Simulation summary

compound & system & theory & remark & result \\
\hline
amorphous In-Zn-O with In:Zn = 1:2 & interstitial H (charge -1) & r2SCAN & not checked against measurements; a learned potential made the glass; with the core hole its sign may differ; some sites may ionize in a larger cell; some sites aren't minima in HSE06; some sites include a lasting rearrangement of the glass; most sites probably have a lower form & 1σ of the initial-state O 1s ΔBE across 28 sites (mean over O within 4 Å of the defect, vs. the same atoms without the defect) 0.08 eV \\
a-InGaZnO (In:Ga:Zn = 1:4:1) & interstitial H (charge -1) & r2SCAN & not checked against measurements; a learned potential made the glass; with the core hole its sign may differ; some sites include a lasting rearrangement of the glass; most sites probably have a lower form & 1σ of the initial-state O 1s ΔBE across 32 sites (mean over O within 4 Å of the defect, vs. the same atoms without the defect) 0.08 eV \\
a-InGaZnO (In:Ga:Zn = 2:1:1) & O vacancy holding two H (charge +2) & r2SCAN & not checked against measurements; a learned potential made the glass; with the core hole its sign may differ; some sites include a lasting rearrangement of the glass & 1σ dispersion of the initial-state O 1s binding energy shift among 8 sites, averaged per site over O within 4 Å of the defect excluding hydroxyls, relative to the same atoms without the defect 0.06 eV \\
amorphous Ga-Zn-O with Ga:Zn = 1:1 & interstitial H (charge +1) & r2SCAN & not checked against measurements; a learned potential made the glass; with the core hole its sign may differ; some sites include a lasting rearrangement of the glass & 1σ dispersion of the initial-state O 1s binding energy shift among 32 sites, averaged per site over O within 4 Å of the defect excluding hydroxyls, relative to the same atoms without the defect 0.09 eV \\
amorphous In-Zn-O with In:Zn = 1:1 & interstitial H (charge -1) & r2SCAN & not checked against measurements; a learned potential made the glass; with the core hole its sign may differ; some sites may ionize in a larger cell; some sites aren't minima in HSE06; some sites include a lasting rearrangement of the glass; most sites probably have a lower form & 1σ of the initial-state O 1s ΔBE across 29 sites (mean over O within 4 Å of the defect, vs. the same atoms without the defect) 0.09 eV \\